First-principles data

[LAK with a full core hole on r²SCAN geometries] Ga-Zn-O in the amorphous phase (Ga:Zn at. ratio 1:5), O atom (neighbours Ga at 1.85 Å (which has 5 O), Zn at 1.89 Å (4 O), Zn at 1.97 Å (4 O), Zn at 2.14 Å (4 O)), defect-free, quenched sample 6, 1 eV broadening, energy scale calibrated to ZnO's measured peak (remark: not checked against measurements; a learned potential made the glass): maximum cross-section σ_max of the 1st of 2 O K-edge absorption peaks = 1.16 Mb, cross section at the 2nd of 2 maxima in the O K-edge NEXAFS = 0.55 Mb
[r²SCAN+rVV10] shorted capacitor of wurtzite Al0.67Sc0.33N (0001) on Pt(111) and under Zr-ended ZrN(111), 8 cation planes thick, ordered alloy with zigzag chains of the rarer cation, fcc Pt and rock-salt ZrN strained to fit the film, abrupt single-domain model, polarized toward the top interface, at the interface that the polarization points toward (remark: not checked against measurements): number of contacts from film Sc to electrode Zr, normalized by interface area = 10.9 per nm², shortest Sc(film)–Zr(electrode) distance = 3.19 Å, mean interfacial bond length between film Sc and electrode Zr = 3.19 Å
[HISS] 3C-silicon carbide, substitutional B on the C site, net spin 1 μB at charge 0 and 0 μB at charge -1 (remark: this method missed its lab check): acceptor ionization energy (0/-1) = 0.90 eV, (0/-1) charge transition level below the CBM = 1.85 eV [expt.: SiC (3C, F-43m): defect level above the valence band 350 meV (for B, shallow acceptor)]
[DFT (r2SCAN)] monoclinic hafnia (P2_1/c, No. 14), complex formed by substitutional C on the O site and substitutional La on the Hf site, on the O site with 4 Hf neighbours at a mean 2.20 Å, net spin 1 μB at charge -2 and 0 μB at charge -3, in a metastable form at charge -3 (remark: the pair isn't bound at some charges; this method missed its lab check): (-2/-3) charge transition level above the VBM = 3.21 eV, (-2/-3) charge transition level below the CBM = 1.38 eV
[DD-r²SCAN + one-dimensional multiphonon theory with HSE06 coupling] rutile titania (P4_2/mnm, No. 136), substitutional Mn on the Ti site, net spin 4 μB at charge +1 and 3 μB at charge 0 (remark: the same atoms are lower as another defect; depends on the cell's size; the host also self-traps holes; from an extrapolated curve; such values missed their lab check badly, and real capture can be far faster): direct nonradiative multiphonon hole capture cross section at room temperature, initial charge state 0 = 3.2e-15 cm²
[HSE06 on r²SCAN geometries] amorphous oxide with a metal composition of In:Ga:Zn = 5:1:3, O atom (neighbours Zn at 1.95 Å (which has 4 O), In at 2.10 Å (5 O), In at 2.20 Å (5 O), In at 2.37 Å (6 O); 1.8 Å from the defect) at an O vacancy (charge +2; the missing O was bonded to 2 In and 2 Zn; nearest metals Zn at 1.8 Å, Zn at 2.0 Å, In at 2.4 Å, In at 2.4 Å and Ga at 3.1 Å) (remark: such values missed their lab check; a learned potential made the glass; includes a lasting rearrangement of the glass; the sign means little, as η is near 1): ¹⁷O C_Q = -1.56 MHz, ηQ = 0.70
[harmonic transition-state theory on r²SCAN+rVV10//rev-vdW-DF2] elementary step AlH(CH3)2* → Al(CH3)2* + H* on the Al termination of RuAl(100) at 16.7 nm⁻² O precoverage, 1.07 nm² cell (remark: the same calculation in rev-vdW-DF2 missed its lab check on clean surfaces' barriers; the surface itself rearranges; the layer rearranges into a lower form than its reference; an adsorbed state may be short-lived; the layer has a lower arrangement that the search missed; only an estimate, as no saddle converged; may be too fast, as any rise to the separated fragments isn't counted): log10 of the reverse rate constant in s⁻¹ at 300 °C, per site at unit coverages = -4.2
[rev-vdW-DF2] substitutional Ag on the Ta site 0.9 Å below the N-terminated ε-TaN(10-11) surface (remark: a host atom moved far off its site): height of Ag relative to the top atomic plane of the clean surface = -0.86 Å, distance of Ag from the ideal lattice position = 0.20 Å, minimum Ag–N interatomic distance = 2.32 Å, minimum Ag–Ta interatomic distance = 2.82 Å, net Bader charge of Ag = -0.02 e, Δr_max (host atoms) = 1.24 Å
[hybrid DFT (HSE06)] baddeleyite (zirconium dioxide), complex formed by substitutional N on the O site and substitutional Ta on the Zr site, charge +1, spin 1/2, on the O site with 3 Zr at a mean 2.09 Å, about C1 symmetry, nucleus: Zr with 6 O at 2.06 to 2.25 Å and 1 N at 2.18 Å, 2.18 Å from the atom with the most spin (remark: this charge is never the stable one): spin density integrated over the atom's Voronoi cell = 0.002 electrons, s-projected spin magnetization within the atom's PAW sphere = -0.002 electrons, atomic d spin population ρd (PAW sphere) = -0.003 electrons, f-electron spin density integrated over the atomic PAW sphere = 0.001 electrons
[rev-vdW-DF2] reaction Ti(CH3CH(CH3)O)4* → Ti(CH3CH(CH3)O)3* + CH3CH(CH3)O* on Si-terminated C54-TiSi2(111) precovered with 7.7 CH3 per nm², 1.82 nm² cell (remark: this method missed its lab check on clean surfaces' barriers; the surface itself rearranges; an adsorbed state may be short-lived; the layer rearranges into a higher form than its reference, and a lower one may exist; a lower path, on which other bonds change too, may exist): activation energy from the adsorbed reactant = 2.80 eV
[DFT (r2SCAN)] heavily magnesium-doped AlSb (F-43m, 1.1×10²¹ dopant atoms/cm³ on 6.25% of the aluminum sites), periodic array of neutral dopants, at the undoped r2SCAN+rVV10 lattice, no spin-orbit coupling (remark: not checked against measurements): valence band maximum relative to the Fermi level in the undoped crystal with the same hole density and a uniform neutralising background = 0.271 eV
[HSE06 on r²SCAN geometries] amorphous Ga-Zn oxide (Ga:Zn = 2:1), Ga atom (bonded to 4 O; 3.72 Å from the defect) at an O vacancy (charge +2; the missing O was bonded to 2 Ga and 1 Zn; nearest metals Ga at 1.9 Å, Ga at 2.0 Å, Zn at 2.0 Å, Zn at 3.2 Å and Ga at 3.3 Å) (remark: such values missed their lab check; a learned potential made the glass; includes a lasting rearrangement of the glass; the sign means little, as η is near 1): C_Q (e²qQ/h) of ⁷¹Ga = 13.1 MHz